With r2SCAN, we obtain for Hf3 N2 Sc1 (P-3m1) a cell volume per atom of 15.6 Å³ per atom.

Calculations on Ba2 In1 O6 Os1 (Fm-3m) with HSE06 yield a theoretical direct band gap of 2.63 eV.

Calculations on As7 B1 F48 In8 (R-3) with r2SCAN yield a volumetric mass density of 4.24 g/cm3, an energy relative to competing phases of 374 meV atom⁻¹, a cohesion energy of 3.55 eV per atom and a total density of states (TDOS) at EF of 0.20 per eV per atom.

With r2SCAN+rVV10, we obtain for Cl2 Cs1 I1 (R-3m) a net spin moment of 0.00 μ_B/atom.

With r2SCAN, we obtain for Ge5 Ru3 Y2 (Ibam) a cell volume per atom of 17.5 Å³ per atom.

With r2SCAN, we obtain for I2 O1 Rb4 (I4/mmm) an enthalpy of formation of -1.48 eV per atom.

With r2SCAN, we obtain for the (110) Mg1 Nd2 Ni2 surface (P4/mbm) (spin polarization neglected) an E_vac − EF of 3.14 eV.

With r2SCAN, we obtain for a He_i center in S1 Ti1 (P63/mmc) an Eb of one added He atom of -2.94 eV, a ΔV_rel(He_i) of 9.6 Å³ and a change in total magnetic moment of the cell on adding one He atom of 0.00 Bohr magnetons.

With r2SCAN, we obtain for the (0001) Mo1 Pd3 surface (R-3m) a surface formation energy of 1.40 J/m2.

Calculations on Cd1 N4 Zr6 (Cmcm) with PBEsol yield a cell volume per atom of 14.4 Å³ per atom.

Calculations on Ge6 Mn6 Tb1 (P6/mmm) with r2SCAN yield an enthalpy of formation of -0.29 eV per atom.

With HSEsol, we obtain for As16 Ba7 Cd1 S32 (P1) an enthalpy of formation of -0.73 eV per atom.

Calculations on B7 W1 Y3 (Cmcm) with r2SCAN yield a volumetric mass density of 6.64 g/cm3, an energy relative to competing phases of -17 meV atom⁻¹, a cohesion energy of 6.42 eV per atom and a total density of states (TDOS) at EF of 0.12 per eV per atom.

Experimentally, YN (Fm-3m) has a formation enthalpy of -299.2 kJ/mol (cubic, 298 K) and a cohesive energy of 1197 kJ/mol (heats of formation). With the RPA on formation and cohesion (on r2SCAN's orbitals), we obtain for rock-salt YN (Fm-3m) a RPA formation energy of -1.92 eV per atom and a cohesive energy in the random-phase approximation of 6.44 eV per atom.

With r2SCAN, we obtain for a neutral Se vacancy in K4As2Se5 (P21/c) (Se-rich) a formation enthalpy of 0.93 eV.

With r2SCAN, we obtain for Cu4 Pr3 Sn4 (Immm) a volumetric mass density of 7.84 g/cm3, an energy relative to competing phases of -15 meV atom⁻¹ and a total density of states (TDOS) at EF of 0.21 per eV per atom.